First-principles data

| compound | symmetry | case | theory | result |
|---|---|---|---|---|
| Hf<sub>5</sub>Ru<sub>6</sub>Sn | Immm, No. 71 | Sc<sub>Hf</sub> (site 2 of 3), 5% Sc | DFT (r2SCAN) | unit-cell parameter a 4.554 angstrom; unit-cell parameter b 6.450 angstrom; c-axis lattice parameter 13.68 angstrom; ⟨d⟩ from the doped site to its 8 NNs 2.814 angstrom; relative change in volume per atom -0.165 % |
| YZr<sub>5</sub>N<sub>6</sub> | C2/m, No. 12 | - | PET-OMat-S (machine-learned potential) | average volume per atom 12.5 A^3/atom |